First-principles data

When the reaction NH2NH* → NH2* + NH* on Ru(10-15) is calculated with RPBE//rev-vdW-DF2, the Ea from the adsorbed reactant is 0.59 eV.

We ran RPBE//rev-vdW-DF2 on the TiI* → Ti* + I* step on the mixed N–Ti-terminated TiN(100) slab (remark: the top lies below the separated reactants or products) and found that its Ea from the adsorbed reactant is 0.99 eV.

When opening of the adsorbed cyclo[CCCHCHCH] ring into CCHCHCHC* on Si-terminated TaSi2(10-12) is calculated with rev-vdW-DF2 (remark: this method missed its lab check; the surface itself rearranges), the Ea from the adsorbed reactant is 1.15 eV.

We ran RPBE//rev-vdW-DF2 on the elementary step AlCl2* + * → AlCl* + Cl* on Rh(111) and found that its Ea from the adsorbed reactant is 0.23 eV.